h-BN (P63/mmc), Mg on B's site next to interstitial H, at the measured lattice, charge +1, C1 but nearly Cs symmetry, atom: the defect's H, with 1 N and 1 Mg as neighbours; r²SCAN; ∠N–H–Mg 75 °; H···N distance to the nearest acceptor that the N–H bond points toward 2.19 Å; N···N distance to the nearest acceptor that the N–H bond points toward 2.74 Å; N-H···N angle to the nearest acceptor that the N-H bond points toward 112 °